{"compound": "InAgSTe", "space_group": "I2₁2₁2₁", "system": "-2.25% uniaxial strain along [010]", "method": "PBE+D3", "energy relative to the unstrained cell [meV/atom]": 1.134, "uniaxial stress, positive in tension [GPa]": -0.538}
{"compound": "GaAlIn₄Se₃S₃", "space_group": "Cm", "system": "-1% biaxial strain in the (001) plane", "method": "SevenNet-l3i5+D3(BJ) (machine-learned potential)", "remark": "doubtful: it relaxed to a cell whose proportions differ from the given one's by over 8%", "energy relative to the unstrained cell [meV/atom]": 1.150, "mean in-plane stress, positive in tension [GPa]": -0.813}
{"compound": "RuHfSr₂O₆", "space_group": "I4/m", "system": "+2% biaxial strain in the (001) plane", "method": "MACE-MPA-0 (machine-learned potential)", "energy relative to the unstrained cell [meV/atom]": 8.351, "mean in-plane stress, positive in tension [GPa]": 4.983}
{"compound": "Al₂InSc₃N₆", "space_group": "C2", "system": "-2% uniaxial strain along [001]", "method": "PET-OMat-S (machine-learned potential)", "energy relative to the unstrained cell [meV/atom]": 4.693, "uniaxial stress, positive in tension [GPa]": -7.151}
{"compound": "ordered W₀.₅Mo₀.₅Se₂", "system": "2D form, +1% biaxial strain in its plane", "method": "MACE-MPA-0 (machine-learned potential)", "energy relative to the unstrained cell [meV/atom]": 2.991, "mean in-plane stress, positive in tension [N/m]": 1.462}
{"compound": "ordered Cd₀.₅Zn₀.₅WO₄", "space_group": "P2", "system": "-3% biaxial strain in the (010) plane", "method": "PET-OMat-S (machine-learned potential)", "energy relative to the unstrained cell [meV/atom]": 14.96, "mean in-plane stress, positive in tension [GPa]": -6.453}
{"compound": "ordered Sn₀.₅Ge₀.₂₅Si₀.₂₅", "space_group": "Pm", "system": "-2% uniaxial strain along [001]", "method": "GGA-PBE", "energy relative to the unstrained cell [meV/atom]": 3.841, "uniaxial stress, positive in tension [GPa]": -2.048}
{"compound": "spinel cadmium indate", "space_group": "Fd3̄m", "system": "+1% uniaxial strain along [110]", "method": "CHGNet 0.3.0 (machine-learned potential)", "energy relative to the unstrained cell [meV/atom]": 0.426, "uniaxial stress, positive in tension [GPa]": 0.914}
{"compound": "NiPtCo", "space_group": "Imm2", "system": "+1% biaxial strain in the (001) plane", "method": "EAM (force field)", "energy relative to the unstrained cell [meV/atom]": 1.995, "mean in-plane stress, positive in tension [GPa]": 2.685}
{"compound": "CoFeBaAs₂", "space_group": "I4̄m2", "system": "+2% biaxial strain in the (001) plane", "method": "PET-OMat-S (machine-learned potential)", "energy relative to the unstrained cell [meV/atom]": 6.126, "mean in-plane stress, positive in tension [GPa]": 2.354}
{"compound": "ordered Hg₀.₅Zn₀.₅S", "space_group": "R3m", "system": "-2.4% biaxial strain in the (11-20) plane, other dimensions held", "method": "CHGNet 0.3.0 (machine-learned potential)", "energy relative to the unstrained cell [meV/atom]": 10.91, "mean in-plane stress, positive in tension [GPa]": -3.350}
{"compound": "Ga₂Ca₅As₆", "space_group": "Pbam", "system": "+1.2% biaxial strain in the (100) plane", "method": "GGA-PBEsol", "energy relative to the unstrained cell [meV/atom]": 2.485, "mean in-plane stress, positive in tension [GPa]": 1.473}
{"compound": "In₅GaN₆", "space_group": "P3m1", "system": "-2.4% uniaxial strain along [0001]", "method": "GFN1-xTB (tight binding)", "energy relative to the unstrained cell [meV/atom]": 3.355, "uniaxial stress, positive in tension [GPa]": -2.638}
{"compound": "ordered NiSe₀.₅S₀.₅", "space_group": "P6̄m2", "system": "+3% uniaxial strain along [1-100], other dimensions held", "method": "SevenNet-l3i5 (machine-learned potential)", "energy relative to the unstrained cell [meV/atom]": 5.541, "uniaxial stress, positive in tension [GPa]": 3.853}
{"compound": "ZnSiN2", "space_group": "R3m", "system": "+0.8% biaxial strain in the (0001) plane", "method": "PET-MAD-S 1.6+D3(BJ) (machine-learned potential)", "energy relative to the unstrained cell [meV/atom]": 1.655, "mean in-plane stress, positive in tension [GPa]": 3.272}
{"compound": "ordered Si₀.₅Ge₀.₅", "space_group": "P6̄m2", "system": "-1.5% biaxial strain in the (10-10) plane, other dimensions held", "method": "GGA-PBEsol", "energy relative to the unstrained cell [meV/atom]": 6.546, "mean in-plane stress, positive in tension [GPa]": -3.338}
{"compound": "titanium", "space_group": "Fm3̄m", "system": "+1.6% uniaxial strain along [110]", "method": "GFN1-xTB (tight binding)", "energy relative to the unstrained cell [meV/atom]": 2.702, "uniaxial stress, positive in tension [GPa]": 2.579}
{"compound": "thallium(I) oxide", "system": "2D form, -3% biaxial strain in its plane", "method": "PBE+SOC", "energy relative to the unstrained cell [meV/atom]": 9.249, "mean in-plane stress, positive in tension [N/m]": -1.402}
{"compound": "SnTi₂CdO₆", "space_group": "R3", "system": "+3.6% shear strain between [0001] and [11-20]", "method": "GGA-PBEsol", "energy relative to the unstrained cell [meV/atom]": 1.593, "shear stress [GPa]": 1.127}
{"compound": "CoNi3Si8", "space_group": "R-3m", "system": "+0.5% biaxial strain in the (0001) plane", "method": "PET-MAD-S 1.6 (machine-learned potential)", "energy relative to the unstrained cell [meV/atom]": 0.636, "mean in-plane stress, positive in tension [GPa]": 1.611}
{"compound": "TaScGe₄", "space_group": "F222", "system": "+1.6% uniaxial strain along [100], other dimensions held", "method": "PET-OMat-S (machine-learned potential)", "energy relative to the unstrained cell [meV/atom]": 2.861, "uniaxial stress, positive in tension [GPa]": 3.227}
{"compound": "In₄AsN₃", "space_group": "P4̄3m", "system": "+2.25% uniaxial strain along [111]", "method": "GGA-PBE", "energy relative to the unstrained cell [meV/atom]": 3.469, "uniaxial stress, positive in tension [GPa]": 2.871}
{"compound": "CuAu-ordered Ga₀.₅Al₀.₅N", "system": "+1.5% shear strain between [110] and [001]", "method": "WC", "energy relative to the unstrained cell [meV/atom]": 1.236, "shear stress [GPa]": 2.381}
{"compound": "AsTe", "space_group": "Fm3̄m", "system": "+1% biaxial strain in the (111) plane, other dimensions held", "method": "LDA", "energy relative to the unstrained cell [meV/atom]": 2.385, "mean in-plane stress, positive in tension [GPa]": 1.494}